Simulation summary

formula; space group; system; method; remark; axial hyperfine parameter b of copper-63 (A∥ = a_iso + 2b) [MHz]
alpha-Al2O3; No. 167; Ca substitutional on Al complexed with an interstitial Cu atom, charge -1, spin 1/2, about C3 symmetry, nucleus: Cu with 6 O at 2.10 to 2.24 Å and 1 Al at 2.14 Å, part of the defect, 2.14 Å from the atom with the most spin; DD-PBE0 on HSE06 geometries; "transition-metal guests' couplings missed their lab check; this charge is never the stable one; the orbital term is left out, and may be large"; 90.6